First-principles data

rhombohedral WMoSi3C5 (space group R3m) was studied in vdW-DF-cx (remark: doubtful: it includes the strain energy of another functional's geometry), where its ΔHf equals 0.20 eV/atom.